DFT results

Crystal	Space group	Functional	Result
CaCSbF	Pm	r2SCAN	energy above competing phases 67 meV/atom; cohesive energy 5.08 eV/atom; states at Fermi level 0.08 per eV per atom
Mn₆Co₅LiSi₁₂N₂₄	P1	r2SCAN	energy above competing phases 42 meV/atom; states at Fermi level 0.25 per eV per atom
In₂Fe₄NaSbO₁₂	Pmma	r2SCAN+U	energy above competing phases 42 meV/atom
Ta₃TiC	P2₁/m	r2SCAN	energy above competing phases 37 meV/atom; cohesive energy 7.64 eV/atom; states at Fermi level 0.78 per eV per atom
YZn4Ge2	Pnma	r2SCAN	energy above competing phases 47 meV/atom; states at Fermi level 0.13 per eV per atom
SnRuMn₆	P4/m	r2SCAN	energy above competing phases 27 meV/atom; states at Fermi level 0.70 per eV per atom
Ba3Mn3O7	Cc	r2SCAN	energy above competing phases 39 meV/atom
MgCuO₂	C2/m	r2SCAN+U	energy above competing phases 28 meV/atom